DFT results

| Crystal | Space group | System | Functional | Result |
|---|---|---|---|---|
| BaZnIn | C2/m, monoclinic | - | hybrid DFT (HSE06) | density of states within about 0.2 eV of the Fermi energy 0.638 states/eV per atom |
| Ga3AlAsSb3 | Pmm2, orthorhombic | substitutional Pb impurity at the Ga site (Pb_Ga) (next to 4 Sb), sublattice concentration 1/12 | AM05 | calculated occupied-unoccupied gap 0.000 eV |
| V8W5 | R-3m, rhombohedral | neutral W vacancy (Vac_W) (6-fold site), 52-atom simulation cell, V-rich chemical potentials | DFT (r2SCAN) | defect formation energy 2.17 eV |
| YAuBi2 | - | (101) film, about 8 Å thick ({112} on the underlying tetragonal axes), with Sn for the outermost Bi | DFT-PBEsol | density of states within about 0.2 eV of the Fermi energy 0.688 states/eV per atom |
| SrGaSiH | P3m1 | - | DFT (r2SCAN) | formation energy -0.51 eV per atom |
| (0001) MnFe4 surface | R-3m, rhombohedral | 8.0 Å thick | MEAM (force field) | surface energy per unit area 2.44 J/m^2 |
| Ga2Al5N7 | R3m, rhombohedral | - | MACE-MPA-0+D3(BJ) (machine-learned potential) | bulk modulus B 196 GPa |
| avogadrite (KBF4) | Pnma | (100) surface, 13.0 Å film | r2SCAN+rVV10 | surface energy per unit area 0.36 J/m^2 |
| Sn2SiTeSe2S | Cm | - | RPA@r2SCAN | formation energy -0.39 eV per atom |
| Pd5SnP | P4/mmm, tetragonal | - | DFT (r2SCAN) | length of lattice vector a 3.959 angstrom; c 6.964 angstrom |
| LaPt4Ag | F-43m, cubic | substitutional Pd impurity at the Pt site (Pd_Pt), sublattice concentration 1/16 | HISS | density of states within about 0.4 eV of the Fermi energy 0.466 states/eV per atom |
| (100) BeAg2SnTe4 surface | I-42m, tetragonal | 6.1 Å thick | hybrid DFT (HSE06) | electron affinity 4.47 eV |